gaseous Al(vinyl)2⁺, singlet, cation of: divinylaluminium
functional: ωB97X-D3(BJ)
Al-C distance (center to ligand): 1.889 Å
C-Al-C angle: 177 degrees

gaseous AlMe2I⁺, doublet, cation of: iododimethylaluminium
functional: ωB97X-D3(BJ)
Al-C distance (center to ligand): 1.920 Å
Al-I distance: 2.668 Å
C-Al-C angle: 149 degrees
smallest C-Al-I angle: 105 degrees
largest C-Al-I angle: 106 degrees

product complex of the gas-phase ligand exchange Ru(C2H5)Cp(CO)2 + AlCl3 → RuCpCl(CO)2 + Al(C2H5)Cl2, singlet
functional: ωB97X-D3(BJ)
Al-C distance (bond that the reaction forms): 1.94 Å
Al-C Mayer bond order (bond that the reaction forms): 1.05

gaseous Al(CH2CHCH2)I2
functional: PBE0-D3(BJ)
Al-C distance (centre to ligand): 1.955 Å
Al-I distance (centre to ligand): 2.476 Å
intrinsic atomic orbital charge on the central Al: 0.70 e
Bader charge on the central Al: 2.21 e

post-reaction complex of the ligand exchange Al(CH$_{3}$)$_{2}$Cl + SiH$_{2}$Cl$_{2}$ → AlH(CH$_{3}$)Cl + SiHCl$_{2}$CH$_{3}$ in the gas phase, singlet
functional: ωB97X-D3(BJ)
Al-C distance (bond that the reaction breaks): 4.49 Å
Al-C Mayer bond order (bond that the reaction breaks): 0.00
Si-H distance (bond that the reaction breaks): 3.68 Å
Si-H Mayer bond order (bond that the reaction breaks): 0.00
Al-H distance (bond that the reaction forms): 1.58 Å
Al-H Mayer bond order (bond that the reaction forms): 0.96

the gas-phase reaction Al(CH3)3 + cyclo[OSiH2OSiH2OSiH2OSiH2] → Al(OSiH2OSiH2OSiH2OSiH2CH3)(CH3)2, second reactant: a molecular model of a siloxane ring of four Si; surface modeled: silica
functional: ωB97X-D3(BJ)
Al-C distance (reacting bond in the first reactant): 1.96 Å
Al-C Mayer bond order (reacting bond in the first reactant): 1.05
Hirshfeld charge on the Al in the first reactant: 0.59 e
Si-O distance (reacting bond in the second reactant): 1.63 Å
Si-O Mayer bond order (reacting bond in the second reactant): 1.12
Hirshfeld charge on the Si at the reaction site in the second reactant: 0.5 e

transition state of the gas-phase ligand exchange Mo(CH2CHCH2)Cp(CO)2 + AlCl3 → Mo(CH2CHCH2)Cl(CO)2 + AlCpCl2, singlet path, step 1 of 2
functional: ωB97X-D3(BJ)
Al-C distance (bond that the reaction forms): 1.99 Å
Al-C Mayer bond order (bond that the reaction forms): 0.81

gaseous AlMe(Me-amd)⁺, singlet, cation of: (N,N'-dimethylacetamidinato)(methyl)aluminium
functional: ωB97X-D3(BJ)
Al-C distance (center to ligand): 1.907 Å
Al-N distance (center to ligand): 1.850 Å
smallest C-Al-N angle: 143 degrees
largest C-Al-N angle: 144 degrees
N-Al-N angle: 73 degrees

intermediate of the gas-phase ligand exchange Mo(CH2CHCH2)Cp(CO)2 + AlCl3 → MoCpCl(CO)2 + Al(CH2CHCH2)Cl2, singlet, with both the old and the new bonds
functional: ωB97X-D3(BJ)
Al-C distance (bond that the reaction forms): 1.96 Å
Al-C Mayer bond order (bond that the reaction forms): 1.01

transition state of the gas-phase ligand exchange Ir(EtCp)(chd) + AlH3 → IrH(chd) + AlH2(EtCp), singlet path, step 1 of 2; chd: 1,3-cyclohexadiene
functional: ωB97X-D3(BJ)
Al-C distance (bond that the reaction forms): 2.25 Å
Al-C Mayer bond order (bond that the reaction forms): 0.44

the gas-phase reaction Al(CH3)3 + Si(OH)3(Si(OH)3) → Al(Si(OH)3)(CH3)2 + Si(OH)3(CH3), second reactant: a molecular model of an oxygen vacancy, which is an Si-Si bond; surface modeled: silica
functional: ωB97X-D3(BJ)
Al-C distance (reacting bond in the first reactant): 1.96 Å
Al-C Mayer bond order (reacting bond in the first reactant): 1.05
Hirshfeld charge on the Al in the first reactant: 0.59 e
Si-Si distance (reacting bond in the second reactant): 2.32 Å
Si-Si Mayer bond order (reacting bond in the second reactant): 0.88
Hirshfeld charge on the Si at the reaction site in the second reactant: 0.42 e

ligand-transfer intermediate in the gas-phase reaction Rh(CH2CHCH2)(CO)2 + AlCl3 → RhCl(CO)2 + Al(CH2CHCH2)Cl2, spin singlet, original and newly formed bonds coexisting
functional: ωB97X-D3(BJ)
Al-C distance (bond that the reaction forms): 1.99 Å
Al-C Mayer bond order (bond that the reaction forms): 0.94

gaseous AlMeEt⁻, singlet, anion of: ethyl(methyl)aluminium
functional: ωB97X-D3(BJ)
Al-C distance (center to ligand): 2.050 Å
C-Al-C angle: 97 degrees

gaseous AlMe2Cl(SMe2)
functional: PBE0-D3(BJ)
Al-C distance (centre to ligand): 1.957 Å
Al-Cl distance (centre to ligand): 2.169 Å
Al-S distance (centre to ligand): 2.463 Å
intrinsic atomic orbital charge on the central Al: 0.95 e
Bader charge on the central Al: 2.33 e

an intermediate of the gas-phase ligand exchange AlH(CH3)2 + BH3 → AlH2(CH3) + BH2CH3, singlet, with both the old and the new bonds
functional: ωB97X-D3(BJ)
Al-C distance (bond that the reaction breaks): 2.16 Å
Al-C Mayer bond order (bond that the reaction breaks): 0.42
B-H distance (bond that the reaction breaks): 1.29 Å
B-H Mayer bond order (bond that the reaction breaks): 0.51
Al-H distance (bond that the reaction forms): 1.73 Å
Al-H Mayer bond order (bond that the reaction forms): 0.44

gaseous AlMe2(OCH2CF3), name: dimethyl(2,2,2-trifluoroethoxo)aluminium
functional: ωB97X-D3(BJ)
Al-C distance (center to ligand): 1.940 Å
Al-O distance: 1.722 Å
C-Al-C angle: 126 degrees
smallest C-Al-O angle: 116 degrees
largest C-Al-O angle: 119 degrees